Simulation summary

Si₂GeO₆ [C222, No. 21]
functional: DFT (PBEsol)
Ge–neighbour distance averaged over the 4 closest atoms: 1.731 Å

ordered Sn₀.₆₂₅Ge₀.₁₂₅Si₀.₂₅ [Cm, No. 8]
functional: DFT (PBE)
Ge–neighbour distance averaged over the 4 closest atoms: 2.679 Å
Sn–neighbour distance averaged over the 4 closest atoms: 2.731 Å

HfGeSi4N8 [Pm]
functional: DFT-LDA
Ge–neighbour distance averaged over the 4 closest atoms: 1.832 Å
Hf–neighbour distance averaged over the 4 closest atoms: 1.970 Å

ordered Sn₀.₂₅Ge₀.₅Si₀.₂₅O₂ [C2, No. 5]
functional: r2SCAN meta-GGA
Ge–neighbour distance averaged over the 4 closest atoms: 1.747 Å
Sn–neighbour distance averaged over the 4 closest atoms: 1.955 Å

Be4SiGe3As4P4 [Cm]
functional: DFT (PBE)
Ge–neighbour distance averaged over the 4 closest atoms: 2.420 Å
Si–neighbour distance averaged over the 4 closest atoms: 2.349 Å

Si₄GeC₃ [Pm, No. 6]
functional: DFT (PBE)
Ge–neighbour distance averaged over the 4 closest atoms: 2.168 Å
C–neighbour distance averaged over the 4 closest atoms: 1.920 Å

ordered MgGe₀.₅Si₀.₅O₃ [Cc, No. 9]
functional: DFT (PBEsol)
Ge–neighbour distance averaged over the 4 closest atoms: 1.754 Å

Sn3Ge5 [Cm]
functional: r2SCAN meta-GGA
Ge–neighbour distance averaged over the 4 closest atoms: 2.577 Å

ordered Si₀.₂₅Ge₀.₇₅S₂ [C2, No. 5]
functional: DFT (PBE)
Ge–neighbour distance averaged over the 4 closest atoms: 2.261 Å

In₄HfGeSi₂O₁₄ [Cm, No. 8]
functional: r2SCAN meta-GGA
Ge–neighbour distance averaged over the 4 closest atoms: 1.764 Å
Hf–neighbour distance averaged over the 4 closest atoms: 1.941 Å

ordered Si₀.₅Ge₀.₅CO₄ [P1, No. 1]
functional: DFT (PBEsol)
Ge–neighbour distance averaged over the 4 closest atoms: 1.762 Å

ordered Sn₀.₂₅Si₀.₂₅Ge₀.₅ [Cm, No. 8]
functional: DFT (PBE)
Ge–neighbour distance averaged over the 4 closest atoms: 2.562 Å

Si₆GeC₅ [Cm, No. 8]
functional: DFT (PBEsol)
Ge–neighbour distance averaged over the 4 closest atoms: 2.126 Å
C–neighbour distance averaged over the 4 closest atoms: 1.881 Å

SnSiGeO₆ [P1, No. 1]
functional: DFT (PBEsol)
remark: doubtful
Ge–neighbour distance averaged over the 4 closest atoms: 1.752 Å

SnSi4Ge4C [Cm]
functional: DFT (PBE)
Ge–neighbour distance averaged over the 4 closest atoms: 2.465 Å
C–neighbour distance averaged over the 4 closest atoms: 2.038 Å

ordered Si₁.₅Ge₀.₅N₂O [P1, No. 1]
functional: DFT (PBE)
Ge–neighbour distance averaged over the 4 closest atoms: 1.826 Å

ordered Sn₀.₁₂₅Ge₀.₁₂₅Si₀.₇₅O₂ [C2, No. 5]
functional: r2SCAN meta-GGA
Ge–neighbour distance averaged over the 4 closest atoms: 1.739 Å
Sn–neighbour distance averaged over the 4 closest atoms: 1.929 Å

GeSiN₂O [Cc, No. 9]
functional: DFT-LDA
Ge–neighbour distance averaged over the 4 closest atoms: 1.801 Å

Hf2GeSi3N8 [Cm]
functional: DFT (PBEsol)
Ge–neighbour distance averaged over the 4 closest atoms: 1.985 Å
Hf–neighbour distance averaged over the 4 closest atoms: 2.070 Å

Si₆Ge₃CSn₂ [Cm, No. 8]
functional: r2SCAN meta-GGA
Ge–neighbour distance averaged over the 4 closest atoms: 2.377 Å
C–neighbour distance averaged over the 4 closest atoms: 2.109 Å

Zn2GeSiN4 [Pc]
functional: DFT (PBEsol)
Ge–neighbour distance averaged over the 4 closest atoms: 1.864 Å

ordered Sn₀.₅Ge₂.₅N₄ [Pm, No. 6]
functional: r2SCAN meta-GGA
Ge–neighbour distance averaged over the 4 closest atoms: 1.852 Å

SnGeSi10 [Pm]
functional: DFT (PBEsol)
Ge–neighbour distance averaged over the 4 closest atoms: 2.404 Å
Sn–neighbour distance averaged over the 4 closest atoms: 2.526 Å

SnGe2O6 [C2]
functional: DFT (PBEsol)
Ge–neighbour distance averaged over the 4 closest atoms: 1.759 Å
Sn–neighbour distance averaged over the 4 closest atoms: 1.954 Å

Si₆Ge₅C [C2, No. 5]
functional: DFT (PBEsol)
Ge–neighbour distance averaged over the 4 closest atoms: 2.400 Å
C–neighbour distance averaged over the 4 closest atoms: 1.981 Å

ordered Ge₀.₁₂₅Si₀.₈₇₅ [C2/m, No. 12]
functional: r2SCAN meta-GGA
Ge–neighbour distance averaged over the 4 closest atoms: 2.391 Å

SiGe₂N₄ [Imma, No. 74]
functional: DFT (PBEsol)
Ge–neighbour distance averaged over the 4 closest atoms: 1.931 Å

SiGe3C2O4 [C2]
functional: PBE+D3(BJ)
Ge–neighbour distance averaged over the 4 closest atoms: 1.881 Å
Si–neighbour distance averaged over the 4 closest atoms: 1.766 Å

LuScSiGeO7 [P1]
functional: DFT (PBEsol)
Ge–neighbour distance averaged over the 4 closest atoms: 1.751 Å

MgGe₃O₄ [P2₁/m, No. 11]
functional: DFT (PBEsol)
Ge–neighbour distance averaged over the 4 closest atoms: 2.081 Å

ordered Sn₀.₅Si₀.₃₇₅Ge₀.₁₂₅ [Cm, No. 8]
functional: DFT (PBE)
Ge–neighbour distance averaged over the 4 closest atoms: 2.590 Å
Si–neighbour distance averaged over the 4 closest atoms: 2.566 Å

SnGe2Si9 [Cm]
functional: r2SCAN meta-GGA
Ge–neighbour distance averaged over the 4 closest atoms: 2.431 Å